HSE06 on r²SCAN geometries run on F-43m InAs host with germanium incorporated at 3.7% of the arsenic lattice positions (6.6×10²⁰ cm⁻³), periodic array of neutral dopants, at the undoped r2SCAN+rVV10 lattice, no spin-orbit coupling (remark: not checked against measurements) finished: p/NA = 1, computed host bandgap before doping = 0.399 eV
optB88-vdW//rev-vdW-DF2 run on atomic O adsorbed on Ru(0001) precovered with 5.9 CO per nm², 1.02 nm² cell (remark: the same calculation in rev-vdW-DF2 missed its lab check on clean surfaces) finished: energy of formation from H₂O(g) and H₂(g) = -0.53 eV, shift in adsorption energy vs. the clean surface (positive if weaker) = 0.15 eV
PBEsol ΔSCF on r²SCAN+rVV10 geometries run on amorphous SiO₂ bearing 4.1 silicon-bound CH₃ groups per square nanometer, C atom (in a molecule with no bond to the surface; bonded to 2 H, C and P) of intact adsorbed BuPO3H2, coverage 0.69 per nm² (remark: not checked against measurements; one small patch, and a learned potential made the glass) finished: core-level C 1s binding-energy shift (relative to C bonded to 2 H, C and P in gaseous BuPO3H2) = -1.14 eV
LAK on r²SCAN geometries run on amorphous indium zinc oxide with an atomic In:Zn ratio of 1:2, O atom (bonded to 2 In and 2 Zn at 1.95 to 2.36 Å), defect-free, quenched sample 1 (remark: such values missed their lab check; a learned potential made the glass; the sign means little, as η is near 1) finished: ¹⁷O quadrupolar coupling constant C_Q = 1.19 MHz
rev-vdW-DF2//r²SCAN+rVV10 run on Mo(110) with 3.6×10¹⁴ Cl/cm² on its terrace, etch step *MoO2Cl + *Cl → MoO2Cl2(g) (the Mo is an adatom, and takes Cl from the terrace), 1.12 nm² cell (remark: not checked against measurements) finished: energy of reaction with the products at infinite separation = 5.30 eV, ΔE_rxn before desorption of the products = 0.50 eV, reaction energy of the product desorption step = 4.79 eV, ΔE_rxn with the product adsorbed in its lowest-energy form found = 0.36 eV, desorption energy of the gas-phase product from its most stable adsorbed configuration found = 4.93 eV
HSE06 ΔSCF on HSE06+D3(BJ) geometries run on amorphous HfO2 on monolayer MoS2, O atom (bonded to 2 Hf at 1.99 to 2.02 Å with an angle of 153°; 1.7 Å from the defect's centre; 2.4 Å into the amorphous HfO2 from the interface) at an O vacancy (charge +2; 2.1 Å into the amorphous HfO2 from the interface) in a stack (remark: atoms' shifts narrowly missed their lab check; one small model of the interface; not converged with the cell's size) finished: O 1s core-level shift with respect to the mean binding energy in the interior of a-HfO₂ without the defect = 0.21 eV
r²SCAN+rVV10 run on bare TiN(100), surface Ti atom (bonded to 5 N, and to F of the adsorbate; 0.1 Å below the adsorbate-free surface's top heavy atom; one of 2 alike) beside reacted octafluorocyclobutane (split into C4F6 (on Ti) and 2 × F (on Ti)), coverage 0.86 per nm² (remark: other products may be lower) finished: d_min(Ti–N) = 2.01 angstrom, longest Ti–N bond = 2.12 angstrom, d(Ti–F_ads) = 2.40 angstrom
RPBE run on coherent epitaxial Cu film on V(110) (remark: the same calculation in r2SCAN+rVV10 missed its lab check on wetting) finished: ΔE per atom for adding monolayer 1 from unstrained bulk metal (< 0 for wetting) = -0.31 eV, formation energy per atom of monolayer 2 relative to the unstrained bulk metal = -0.03 eV, formation energy per atom of monolayer 3 relative to the unstrained bulk metal = 0.08 eV, change in surface free energy from the first ML at 0 K, with the metal chemical potential set to the bulk metal = -0.77 J m⁻², binding energy per atom of the first monolayer relative to free atoms (positive = bound) = 3.35 eV, E_buried − E_overlayer per film atom, for the first monolayer under the top substrate layer = 0.81 eV
r²SCAN+rVV10//rev-vdW-DF2 run on TaI adsorbed on Si-terminated TaSi2(10-12) (remark: the same calculation in rev-vdW-DF2 missed its lab check) finished: E_form (ref. Ta(s), HI(g), H₂(g)) = -1.95 eV
HSE06 on r²SCAN geometries run on a-InGaZnO₄ at a low density of 5.24 g/cm³, H atom (neighbours Ga at 1.57 Å (which has 3 O); nearest O at 2.40 and 2.65 Å) at interstitial H (charge -1; as H on metal; nearest metals Ga at 1.6 Å, Ga at 2.5 Å, In at 2.7 Å, Ga at 3.2 Å and Ga at 3.8 Å) (remark: such values missed their lab check, which had only other elements; a learned potential made the glass; usually not the lowest form at this charge) finished: ²H NMR quadrupolar coupling parameter C_Q = 0.078 MHz, η (EFG) = 0.02
PBE0-D3(BJ)//ωB97X-D3(BJ) run on the gas-phase dissociative ionization e⁻ + SF2Cl → SFCl + F⁺ + 2 e⁻ (remark: not checked against measurements) finished: thermochemical threshold at 0 K = 19.68 eV
r²SCAN on r²SCAN+rVV10 geometries run on amorphous Si₄₀O₄₀N₁₈C₁₀H₁₄ cell representing SiOCN with 11 at.% H, one H2 molecule, at one cell's lowest site, centred 2.33 Å from the nearest atom of the undisturbed glass, closest contact H to H 2.34 Å (remark: not checked against measurements; the glass is a bond-switching model) finished: insertion energy (from the gas phase, negative when bound) = -0.05 eV
r²SCAN run on monoclinic O₂Zr, mercury dopant on a zirconium site (HgZr), net spin 0 μB at charge 0 and 1 μB at charge -1, in a metastable form at charge -1 (remark: one charge is never the lowest (negative U)) finished: configuration-coordinate difference ΔQ between the q = 0 and q = -1 equilibrium geometries = 8.16 amu^½ Å, largest atom displacement on changing charge state, 0/-1 = 1.64 angstrom
transition-state theory with Eckart tunneling on CCSD(T)//ωB97X-D3(BJ) run on gas-phase ligand-exchange reaction BCl₃ + SiH₃N(CH₃)₂ → BCl₂N(CH₃)₂ + SiH₃Cl (remark: not checked against measurements; overstated, as the saddle lies below the reactants) finished: base-10 logarithm of the limiting high-pressure rate constant k∞ in cm³ molecule⁻¹ s⁻¹ at 100 °C = -12.9, base-10 logarithm of the limiting high-pressure rate constant k∞ in cm³ molecule⁻¹ s⁻¹ at 200 °C = -13.5, base-10 logarithm of the limiting high-pressure rate constant k∞ in cm³ molecule⁻¹ s⁻¹ at 300 °C = -13.8, base-10 logarithm of the limiting high-pressure rate constant k∞ in cm³ molecule⁻¹ s⁻¹ at 400 °C = -14.0
r²SCAN run on C11b WSi₂(001), Si termination, smooth bare surface, cut with its top layer 1.29 Å above the next (W) layer, primitive surface cell finished: first interlayer spacing relaxation (negative if contracted) = -3.5 %
LAK on r²SCAN geometries run on amorphous indium gallium oxide with an atomic In:Ga ratio of 3:1, O atom (bonded to 3 In; 2.55 Å from the defect) at an O vacancy holding one H (charge -1; as H on metal; the missing O was bonded to 4 In; nearest metals Ga at 1.6 Å, In at 2.2 Å, In at 2.3 Å, In at 2.6 Å and In at 3.7 Å) (remark: such values missed their lab check; a learned potential made the glass; it may ionize in a larger cell; metals trap two of the electrons, and in HSE06 such forms are almost never as stable as charge +1) finished: ¹⁷O quadrupolar coupling constant C_Q = 4.45 MHz
r²SCAN-D4//ωB97X-D3(BJ) run on gas-phase dissociative electron attachment e⁻ + GaBr3(PMe3) → GaBr3⁻ + PMe3 (remark: not checked against measurements) finished: thermochemical threshold at 0 K = -0.54 eV
r²SCAN-D4//ωB97X-D3(BJ) run on gas-phase ion-pair formation e⁻ + Ru(C4H6)(CO)2 → Ru(CO)2⁻ + 1,3-C4H6⁺ + e⁻, ligand: butadiene (remark: not checked against measurements) finished: thermochemical threshold at 0 K = 9.90 eV
r²SCAN+rVV10 run on amorphous Ta2O5, reaction Ta-O + H2O → Ta-OH + H-O of one molecule with one Ta-O bond, at one 2.07 Å bond picked as typical, with the attacked Ta bonded to 6 O, and the leaving O to 3 Ta at angles of 106° and 106° to the bond (remark: a learned potential made the glass; other bonds change too) finished: zero-point vibrational energy correction for the pre-reactive complex with respect to the separated molecule and glass = 0.11 eV
scalar-relativistic CCSD(T) run on an isolated pair of neutral Kr and Hf atoms, lowest electronic state found, relative to the separate atoms (remark: not checked against measurements; lacks spin-orbit coupling, which matters here) finished: V(r = 1.8 Å) = 10.59 eV, V(r = 2 Å) = 5.174 eV, V(r = 2.2 Å) = 2.570 eV, V(r = 2.4 Å) = 1.347 eV, V(r = 2.6 Å) = 0.732 eV, V(r = 2.8 Å) = 0.435 eV
r²SCAN ΔSCF run on monoclinic HfO2(001) between Ti3AlC(001) electrodes, O atom (bonded to 1 Ti at 1.90 Å and 2 Hf at 2.02 to 2.04 Å; 1.8 Å into the monoclinic HfO2(001) from the electrode's outer plane) in a stack (remark: atoms' shifts narrowly missed their lab check; one small model of the interface; the stack's own moments are left out; the oxide's binding energies are probably too high) finished: O 1s core-level binding energy referenced to EF and calibrated against one experimental peak = 531.02 eV
rev-vdW-DF2 run on reaction SiH₃CH₂CHCH₂* → CH₂CHCH₂* + SiH₃* on Si-terminated IrSi(011) (axes b < a < c) (remark: this method missed its lab check; it probably has a faster way to split) finished: saddle-point energy with respect to the gaseous reactant = 0.06 eV
PBE0-D3(BJ) run on gaseous Pt(acnac)2, acnac: 4-methylamino-3-penten-2-onato finished: central-atom-to-ligand Pt-N distance = 2.024 angstrom, central-atom-to-ligand Pt-O distance = 1.983 angstrom, IAO partial charge of the central Pt atom = 0.76 e, net Bader charge on the Pt center = 0.89 e
ωB97M-V//r²SCAN+rVV10 run on amorphous-state AlOF, reaction AlCl* + F* + HCl(g) → AlCl2* + HF(g) at a top Al atom (originally bonded to 4 F and 2 O), in a rebuilt form of the surface, 1.39 nm² cell (remark: not checked against measurements; a state may be metastable; one site of one small amorphous model) finished: ΔE_rxn for the ligand-uptake step = 0.40 eV
ωB97X-D3(BJ) run on gas-phase abstraction Ir(EtCp)(chd) + OH → Ir(cyclo[C(CHCH3)CHCHCHCH])(chd) + H2O, chd: 1,3-cyclohexadiene finished: entropy of the doublet transition state relative to the separated reactants at 298 K and 1 bar = -143.3 J/(mol K), ZPE(TS) − ΣZPE(isolated reactants) for the doublet path = -2.4 kJ mol⁻¹
r²SCAN+rVV10 run on AsIn, potassium interstitial defect (Kᵢ) finished: r_min(K–In), charge state q = +1 = 2.91 angstrom
r²SCAN run on Co substituting for Al at the (211) twin boundary in θ-CuAl2, 2.71 solute atoms per nm² (remark: may include another fault beside the boundary) finished: closest Co-Al approach = 2.42 angstrom, closest Co-Cu approach = 2.66 angstrom, Q_Bader of solute Co = -1.60 e, dilation normal to the GB plane relative to the clean GB = -0.10 angstrom
scalar-relativistic r²SCAN run on neutral Se atom interacting with a neutral Y atom in vacuum, lowest electronic state found finished: gap from the lowest to the next electron configuration found with the atoms 1.4 Å apart = 0.47 eV, gap from the lowest to the next electron configuration found with the atoms 1.5 Å apart = 0.05 eV
PBEsol + Boltzmann transport with a constant mean free path run on Li2AuSb in F-43m, r2SCAN structure (remark: not checked against measurements; the lattice has imaginary phonons at 295 K in one or more functionals) finished: transverse ordinary magnetoresistance Δρ/ρ0 (three-axis mean, B × mean free path = 100 T·nm) = 4.3 %, transverse ordinary magnetoresistance Δρ/ρ0 (three-axis mean, B × mean free path = 1000 T·nm) = 160 %, ordinary (orbital) longitudinal magnetoresistance averaged over three axes at a field–mean-free-path product of 100 T nm = 4.4 %, ordinary (orbital) longitudinal magnetoresistance averaged over three axes at a field–mean-free-path product of 1000 T nm = 110 %
r²SCAN run on an extra V atom in amorphous Ti37Al27C36, relaxed from the largest voids, mean over sites (remark: a learned potential made the glass) finished: magnetic moment of V at the saddle point of the jump with the lowest migration barrier = 1.40 Bohr magnetons, shortest interatomic distance to V at the saddle point of the minimum-barrier jump = 2.31 angstrom
r²SCAN run on amorphous form of Zr₄₁Si₁₁N₄₈, without spin (remark: not checked against measurements; a learned potential made the glass; rough, from one cell) finished: bulk modulus = 140 GPa
HSE06 + Boltzmann transport with a constant relaxation time run on monoclinic Ru₂Y₅ in C2/c, r2SCAN structure, axes b < c < a (remark: the same calculation in r2SCAN missed its lab check on Hall coefficients for a constant mean free path) finished: ordinary Hall effect (OHE) coefficient averaged over orientations at 295 K (weak field, negative for electrons) = -13.1 ×10⁻¹⁰ m³/C